## Ta₂Nb₅W₅ (#12)
DFT-r2SCAN results
N(EF) with SOC: 0.81 per eV per atom
atomization energy per atom with SOC: 7.09 eV atom⁻¹

## Ti₆AuSn (#200)
DFT-r2SCAN results
N(EF) with SOC: 0.62 per eV per atom

## hexagonal rhenium diboride
DFT-r2SCAN results
N(EF) with SOC: 0.20 per eV per atom

## Na2U2VS6 (C2/m)
DFT-r2SCAN results
N(EF) with SOC: 0.21 per eV per atom

## Mn₆Co₅Pt (#71)
DFT-r2SCAN results
N(EF) with SOC: 0.75 per eV per atom
atomization energy per atom with SOC: 4.19 eV atom⁻¹

## Hf₂BCl₂ (#166)
r2SCAN+rVV10 results
N(EF) with SOC: 0.20 per eV per atom
atomization energy per atom with SOC: 5.92 eV atom⁻¹

## Th₄P₃N₂ (#12)
DFT-r2SCAN results
N(EF) with SOC: 0.30 per eV per atom

## SmIrSb (#62)
DFT-r2SCAN results
N(EF) with SOC: 0.49 per eV per atom